PBE0-D3(BJ)//ωB97X-D3(BJ) gives the reaction of Sn(CH3)2F2 with HF to form Sn(CH3)F3 and CH4 in the gas phase a ΔrH(298 K) of -56.5 kJ mol⁻¹.

PW6B95-D3(BJ)//ωB97X-D3(BJ) gives the gas-phase ligand exchange ScBr3 + Ga(CH3)3 → Sc(CH3)Br2 + Ga(CH3)2Br (remark: not checked against measurements) a ΔrH(298 K) of 56.5 kJ mol⁻¹.

CCSD(T)//ωB97X-D3(BJ) gives the ligand-exchange pathway from AlH2F + BH3 to AlH3 + BH2F in the gas phase (remark: not checked against measurements) a ΔrH(298 K) of 43.5 kJ mol⁻¹.

r²SCAN-D4//ωB97X-D3(BJ) predicts that the reaction of Al(CH3)(NH2)2 with NH3 to form Al(NH2)3 and CH4 in the gas phase has a ΔrH(298 K) of -84.0 kJ mol⁻¹.

ωB97M-V//ωB97X-D3(BJ) gives the gas-phase abstraction step Co(TMEDA)Cl2 + Cl → Co(CH3N(CH2)CH2CH2N(CH3)CH3)Cl2 + HCl (tmeda: tetramethylethylenediamine) (remark: this method missed its lab check on transition metals' reaction enthalpies; spin-contaminated) a ΔrH(298 K) of -66.4 kJ mol⁻¹, a ΔG_rxn (100 °C, 1 bar) of -72.2 kJ mol⁻¹, a ΔG_rxn (200 °C, 1 bar) of -74.0 kJ mol⁻¹, a ΔG_rxn (300 °C, 1 bar) of -75.9 kJ mol⁻¹ and a ΔG_rxn (400 °C, 1 bar) of -77.7 kJ mol⁻¹.

ωB97M-V//ωB97X-D3(BJ) predicts that the reaction of Rh(CH2CHCH2)3 with HBr to form Rh(CH2CHCH2)2Br and CH3CHCH2 in the gas phase (remark: this method missed its lab check on transition metals' reaction enthalpies) has a ΔrH(298 K) of -64.2 kJ mol⁻¹, a ΔG_rxn (100 °C, 1 bar) of -84.5 kJ mol⁻¹, a ΔG_rxn (200 °C, 1 bar) of -89.2 kJ mol⁻¹, a ΔG_rxn (300 °C, 1 bar) of -93.5 kJ mol⁻¹ and a ΔG_rxn (400 °C, 1 bar) of -97.6 kJ mol⁻¹.

CCSD(T)//ωB97X-D3(BJ) gives the gas-phase protolysis Ti(N(CH3)2)2Cl2 + HCOOH → Ti(N(CH3)2)(HCOO)Cl2 + HN(CH3)2 (remark: the same calculation in ωB97M-V missed its lab check on transition metals' reaction enthalpies) a ΔrH(298 K) of -36.4 kJ mol⁻¹.

ωB97M-V//ωB97X-D3(BJ) predicts that the gas-phase ligand exchange WO2(C2H5)Cl + Zn(C2H5)2 → WO2(C2H5)2 + Zn(C2H5)Cl (remark: not checked against measurements) has a ΔrH(298 K) of -28.7 kJ mol⁻¹, a ΔG_rxn (100 °C, 1 bar) of -24.4 kJ mol⁻¹, a ΔG_rxn (200 °C, 1 bar) of -23.3 kJ mol⁻¹, a ΔG_rxn (300 °C, 1 bar) of -22.3 kJ mol⁻¹ and a ΔG_rxn (400 °C, 1 bar) of -21.2 kJ mol⁻¹.